DFT results

r²SCAN+rVV10 gives the band of the symmetric C-H stretch of CH2 bonded to C and Zn (one mode per cell) at the reacting site before the step ZnEt* → Zn* + Et* (earlier: ZnEt2 dissociates at its bond to Et) on bare iridium (111) substrate (cell area 1.0 nm²) a ⟨d⟩ of the stretching bonds of 1.095 Å.
rev-vdW-DF2 predicts that the band of the As-H stretch of AsH2 bonded to Si (the lower in wavenumber of 2 such; one mode per cell) at the reacting site after the step AsH3(g) → AsH2* + H* (at the two atoms of one dimer (bare Si and bare Sn)) on Si(001)-2×1 surface without adsorbates (cell area 2.4 nm²) (remark: the product may have lower forms) has a ⟨d⟩ of the stretching bonds of 1.547 Å.
DFT (PBEsol) predicts that the band of the Rh-C stretch of CH3 bonded to Al and Rh (one mode per cell) at the reacting site before the step Cl* + AlMe2* → AlMe2Cl (earlier: AlMe2Cl monomer dissociates at its bond to Cl) on bare rhodium (111) substrate (cell area 1.0 nm²) has a ⟨d⟩ of the stretching bonds of 2.136 Å.
r²SCAN+rVV10 gives the band of the antisymmetric C-H stretch of CH2 bonded to two C (mixed with the antisymmetric C-H stretch of CH2 bonded to C and Si; antisymmetric C-H stretch of CH3 bonded to C; one mode per cell) at the reacting site after the step O-H* + O-Si(nPr)Cl2* → (O)2Si(nPr)Cl* + HCl (earlier: Si(nPr)Cl3 binds at O-H and loses Cl as HCl) on amorphous SiO2 with 4.1 OH per nm² (1.5 nm² cell) (remark: one small patch, and a learned potential made the glass; the product may have lower forms) a ⟨d⟩ of the stretching bonds of 1.095 Å, a bond-parallel Cartesian force constant k∥ between the two bonded atoms of 29.3 eV/Å² and a proportion of the band due to the named motion of 59 %.
rev-vdW-DF2 gives the band of the Ga-O stretch of O bonded to Ga and Si (mixed with the Si-O stretch of O bonded to Ga and Si; 2 modes per cell) at the reacting site after the step O-H* + O-SiH2(NEt2)* → (O)2SiH2* + HNEt2 (earlier: SiH2(NEt2)2 binds at O-H and loses NEt2 as HNEt2) on a-InGaZnO4 terminated by OH at an areal density of 6.9 nm⁻² (cell area 1.2 nm²) (remark: one small patch, and a learned potential made the glass; the product may have lower forms) a ⟨d⟩ of the stretching bonds of 1.812 Å.
DFT (PBEsol) gives the band of the antisymmetric Ru-O stretch of O bonded to Hf and three Ru (2 modes per cell) at the reacting site after the step Hf(NMe2)4 → Hf(NMe2)3* + NMe2* on O/Ru(0001) at θ = 1/4 ML, hcp hollow sites, (2×2) (cell area 1.0 nm²) (remark: the product may have lower forms) a ⟨d⟩ of the stretching bonds of 2.081 Å.
r²SCAN+rVV10 gives the band of the symmetric C-H stretch of CH3 bonded to Si (one mode per cell) at the reacting site after the step SiMe3(NMe2) → SiMe3* + NMe2* on bare Mo(110) (1.1 nm² cell) (remark: the product may have lower forms) a ⟨d⟩ of the stretching bonds of 1.096 Å and a bond-parallel Cartesian force constant k∥ between the two bonded atoms of 29.7 eV/Å².
rev-vdW-DF2 gives the band of the N-H stretch of NH bonded to two Si (5 modes per cell) at the reacting site before the step N-H* + HfCl4 → N-HfCl3* + HCl on β-Si3N4(10-10) functionalized with NH2 at 4.5/nm² and NH at 4.5/nm² (cell area 1.3 nm²) a ⟨d⟩ of the stretching bonds of 1.023 Å.